HSE06@PBE predicts that Ge3Sn3N8 (space group P-6) has a calculated band gap of 1.99 eV.

r²SCAN predicts that SrAl2Si2 (space group P-3m1) (at 6 GPa) has a volume of 20.9 Å³/atom.

PBE0@PBE predicts that ZnSiN2 (space group R3m) has a calculated Eg (direct) of 2.717 eV.

PET-OMat-S (machine-learned potential) predicts that Ni4GeSi (space group P-6m2) has a volume of 11.4 Å³/atom.